Relaxed structures from a DFT study of O3 adsorbed on fluorinated MgO(111), with 13.1 bridging F per nm²

They can include metastable forms and reference structures, such as a clean host or a free molecule. Learned potentials proposed many of the starting structures, and made any amorphous part.

A slab (F24Mg36O27), relaxed in r2SCAN+rVV10 with the first 24 atoms held:
87
Lattice="10.2758 0 0 -5.1379 8.8991 0 0 0 24" pbc="T T F"
F 3.424 0.003 5
F 8.561 0.003 5
F 0.855 1.486 5
F 5.992 1.486 5
F -1.715 2.969 5
F 3.424 2.969 5
F 0.855 4.452 5
F 5.992 4.452 5
F -1.714 5.936 5
F 3.424 5.936 5
F -4.283 7.419 5
F 0.855 7.419 5
Mg -0.002 0.003 5.961
Mg 5.136 0.003 5.961
Mg 2.567 1.486 5.961
Mg 7.705 1.486 5.961
Mg -0.002 2.969 5.961
Mg 5.136 2.969 5.961
Mg -2.571 4.452 5.961
Mg 2.567 4.452 5.961
Mg -0.002 5.936 5.961
Mg 5.136 5.936 5.961
Mg -2.571 7.419 5.961
Mg 2.567 7.419 5.961
O 1.711 0.003 7.177
O 6.849 0.003 7.177
O -0.858 1.486 7.177
O 4.279 1.486 7.176
O 1.711 2.969 7.177
O 6.849 2.969 7.176
O -0.858 4.452 7.177
O 4.279 4.453 7.176
O -3.427 5.936 7.177
O 1.711 5.936 7.177
O -0.858 7.419 7.177
O 4.28 7.419 7.177
Mg 3.423 0.002 8.388
Mg 8.561 0.003 8.389
Mg 0.854 1.486 8.389
Mg 5.992 1.486 8.387
Mg -1.714 2.969 8.388
Mg 3.423 2.969 8.386
Mg 0.854 4.452 8.389
Mg 5.992 4.453 8.387
Mg -1.714 5.935 8.389
Mg 3.423 5.937 8.388
Mg -4.284 7.419 8.389
Mg 0.855 7.419 8.389
O -0.002 0.003 9.601
O 5.136 0.003 9.6
O 2.567 1.486 9.6
O 7.704 1.486 9.6
O -0.002 2.969 9.601
O 5.136 2.969 9.597
O -2.571 4.452 9.599
O 2.567 4.452 9.6
O -0.002 5.936 9.601
O 5.136 5.936 9.599
O -2.571 7.419 9.6
O 2.567 7.419 9.601
Mg 1.711 0.002 10.817
Mg 6.848 0.004 10.818
Mg -0.857 1.486 10.818
Mg 4.279 1.485 10.809
Mg 1.712 2.969 10.818
Mg 6.852 2.967 10.809
Mg -0.858 4.452 10.818
Mg 4.276 4.454 10.809
Mg -3.427 5.936 10.818
Mg 1.71 5.936 10.818
Mg -0.859 7.419 10.817
Mg 4.279 7.419 10.818
F 3.425 0.005 11.776
F 8.56 0.004 11.777
F 0.856 1.486 11.777
F 5.987 1.491 11.778
F 3.43 2.967 11.777
F 8.56 2.969 11.775
F 5.989 4.446 11.768
F 0.856 4.452 11.777
F -1.715 5.936 11.776
F 3.424 5.934 11.775
F -4.283 7.419 11.776
F 0.854 7.42 11.777
O 5.316 3.31 14.34
O 4.702 4.407 14.337
O 6.574 3.335 14.35

A slab (F24Mg36O27), relaxed in r2SCAN+rVV10 with the first 24 atoms held:
87
Lattice="10.2758 0 0 -5.1379 8.8991 0 0 0 24" pbc="T T F"
F 3.424 0.003 5
F 8.561 0.003 5
F 0.855 1.486 5
F 5.992 1.486 5
F -1.715 2.969 5
F 3.424 2.969 5
F 0.855 4.452 5
F 5.992 4.452 5
F -1.714 5.936 5
F 3.424 5.936 5
F -4.283 7.419 5
F 0.855 7.419 5
Mg -0.002 0.003 5.961
Mg 5.136 0.003 5.961
Mg 2.567 1.486 5.961
Mg 7.705 1.486 5.961
Mg -0.002 2.969 5.961
Mg 5.136 2.969 5.961
Mg -2.571 4.452 5.961
Mg 2.567 4.452 5.961
Mg -0.002 5.936 5.961
Mg 5.136 5.936 5.961
Mg -2.571 7.419 5.961
Mg 2.567 7.419 5.961
O 1.718 0.001 7.172
O -0.858 1.486 7.182
O 4.274 1.486 7.181
O 1.718 2.971 7.172
O 6.843 2.974 7.172
O -0.86 4.46 7.172
O 4.279 4.452 7.18
O -3.424 5.931 7.179
O 1.714 5.941 7.18
O -0.858 7.419 7.18
O 4.278 7.412 7.172
O 1.706 8.897 7.173
Mg 3.412 0.001 8.387
Mg 8.584 0.043 8.44
Mg 0.808 1.486 8.44
Mg 5.977 1.486 8.37
Mg -1.692 2.93 8.44
Mg 3.411 2.971 8.388
Mg 5.996 4.441 8.385
Mg 0.863 4.466 8.369
Mg -1.706 5.928 8.385
Mg 3.431 5.944 8.386
Mg -4.275 7.404 8.367
Mg 0.859 7.431 8.387
O 5.118 0.004 9.607
O 2.549 1.486 9.617
O 7.613 1.487 9.558
O 5.117 2.968 9.607
O 0.044 3.051 9.555
O -2.563 4.44 9.613
O 2.575 4.468 9.607
O 5.146 5.919 9.605
O 0.009 5.953 9.606
O -2.562 7.402 9.605
O 2.577 7.433 9.616
O -5.093 8.819 9.552
Mg 1.671 0.007 10.775
Mg 6.877 0.033 10.777
Mg 4.274 1.485 10.824
Mg 6.87 2.942 10.773
Mg 1.668 2.959 10.779
Mg -0.842 4.424 10.77
Mg 4.278 4.451 10.819
Mg -3.423 5.93 10.821
Mg 1.715 5.941 10.823
Mg -0.857 7.421 10.819
Mg 4.297 7.45 10.771
F 3.393 0.002 11.778
F 6.015 1.486 11.803
F 3.392 2.968 11.779
F 0.844 4.436 11.803
F 6.004 4.428 11.778
F -1.699 5.915 11.777
F 3.44 5.958 11.778
F -4.291 7.431 11.803
F 0.87 7.445 11.778
F 0.884 1.473 11.911
F -1.744 3.039 11.913
F 3.418 8.85 11.915
Mg 9.391 1.505 12.586
O 8.013 1.479 14.345
O -0.239 2.22 14.509
O 8.893 2.038 15.101

A slab (F24Mg36O27), relaxed in r2SCAN+rVV10 with the first 24 atoms held:
87
Lattice="10.2758 0 0 -5.1379 8.8991 0 0 0 24" pbc="T T F"
F 3.424 0.003 5
F 8.561 0.003 5
F 0.855 1.486 5
F 5.992 1.486 5
F -1.715 2.969 5
F 3.424 2.969 5
F 0.855 4.452 5
F 5.992 4.452 5
F -1.714 5.936 5
F 3.424 5.936 5
F -4.283 7.419 5
F 0.855 7.419 5
Mg -0.002 0.003 5.961
Mg 5.136 0.003 5.961
Mg 2.567 1.486 5.961
Mg 7.705 1.486 5.961
Mg -0.002 2.969 5.961
Mg 5.136 2.969 5.961
Mg -2.571 4.452 5.961
Mg 2.567 4.452 5.961
Mg -0.002 5.936 5.961
Mg 5.136 5.936 5.961
Mg -2.571 7.419 5.961
Mg 2.567 7.419 5.961
O 1.716 0.001 7.173
O -0.858 1.486 7.182
O 4.272 1.487 7.181
O 1.718 2.972 7.17
O 6.843 2.975 7.172
O -0.86 4.46 7.173
O 4.28 4.455 7.181
O -3.425 5.931 7.179
O 1.713 5.942 7.18
O -0.861 7.419 7.181
O 4.279 7.414 7.173
O 1.704 8.897 7.17
Mg 3.409 0.003 8.39
Mg 8.572 0.046 8.434
Mg 0.812 1.495 8.431
Mg 5.973 1.486 8.372
Mg 8.58 2.93 8.443
Mg 3.409 2.975 8.39
Mg 5.995 4.441 8.387
Mg 0.865 4.469 8.369
Mg -1.708 5.927 8.387
Mg 3.428 5.947 8.389
Mg -4.274 7.403 8.362
Mg 0.855 7.434 8.389
O 5.109 0.007 9.608
O 2.541 1.491 9.617
O 7.606 1.491 9.551
O 5.114 2.975 9.607
O 0.04 3.056 9.55
O 7.708 4.444 9.614
O 2.572 4.476 9.607
O 5.142 5.932 9.605
O 0.001 5.954 9.606
O -2.573 7.409 9.606
O 2.572 7.441 9.616
O 5.176 8.828 9.551
Mg 1.663 0.021 10.789
Mg 6.875 0.044 10.784
Mg 4.268 1.492 10.828
Mg 6.872 2.943 10.782
Mg 1.657 2.964 10.787
Mg -0.851 4.42 10.781
Mg 4.27 4.457 10.824
Mg 1.708 5.946 10.827
Mg 6.846 5.936 10.825
Mg -0.863 7.428 10.824
Mg 4.285 7.463 10.786
F 3.386 0.009 11.779
F 6.005 1.493 11.801
F 3.384 2.974 11.777
F 0.839 4.445 11.8
F 5.998 4.434 11.775
F -1.705 5.921 11.775
F 3.433 5.966 11.779
F 5.977 7.439 11.801
F 0.865 7.452 11.776
F 0.856 1.48 11.903
F -1.742 3.028 11.911
F 3.421 8.876 11.907
Mg 9.383 1.514 12.675
O 8.078 1.42 14.408
O -0.173 2.197 14.547
O 8.972 1.973 15.173
